tetragonal ScTiCr₄ (I4̄m2); r2SCAN + SOC; Cr orbital moment for magnetization along the c axis -0.016 μ_B; orbital moment of Cr for a-axis magnetisation -0.015 μ_B
tetragonal TiTa₃Fe₄ (P4/mmm); r2SCAN + SOC; orbital magnetic moment of titanium with spins along [110] -0.025 μ_B
trigonal Cs₃KMn₂Cl₈ (P3̄m1); r2SCAN + SOC; Mn orbital moment for magnetization along the c axis 0.004 μ_B; orbital moment of Mn for a-axis magnetisation 0.005 μ_B
monoclinic Ni₂Ru (C2/m); r2SCAN + SOC; ruthenium orbital moment m_orb for the [0.28 0 1] spin direction 0.001 μ_B; orbital magnetic moment of ruthenium with spins along [4 0 1̄] -0.006 μ_B